Q: What does ωB97X-D3(BJ) give for the transition state for gas-phase ligand exchange between TiI4 and In(CH3)3 to give Ti(CH3)I3 and In(CH3)2I (along the singlet reaction coordinate)?
A: The r(Ti–I) for the bond being broken is 2.56 Å, the Mayer bond index of the breaking Ti···I bond is 1.10, the r(In–C) for the bond being broken is 2.19 Å, the Mayer bond index of the breaking In···C bond is 0.90, the length of the developing titanium–carbon bond is 3.09 Å and the forming-bond Ti-C Mayer BO is 0.14.

Q: What does ωB97X-D3(BJ) give for the gas-phase ligand-exchange reaction TiH3I + BH3 → TiH4 + BH2I?
A: The R_Ti–I (reacting bond in reactant 1) is 2.51 Å, the Mayer bond order in reactant 1 of the Ti–I bond involved in the reaction is 1.20, the Ti Hirshfeld charge (first reactant) is 0.46 e, the length of the boron–hydrogen bond that reacts in the second reactant is 1.20 Å, the Mayer bond index for the B-H bond that reacts in the second reactant is 0.98 and the charge on the boron centre in the second reactant by Hirshfeld partitioning is 0.18 e.

Q: What does ωB97X-D3(BJ) give for the gas-phase ligand exchange TiHI3 + SiH4 → TiH2I2 + SiH3I?
A: The R_Ti–I (reacting bond in reactant 1) is 2.49 Å, the Mayer bond order in reactant 1 of the Ti–I bond involved in the reaction is 1.28, the Ti Hirshfeld charge (first reactant) is 0.24 e, the length of the silicon–hydrogen bond that reacts in the second reactant is 1.48 Å, the Mayer bond index for the Si-H bond that reacts in the second reactant is 0.96 and the charge on the silicon centre in the second reactant by Hirshfeld partitioning is 0.29 e.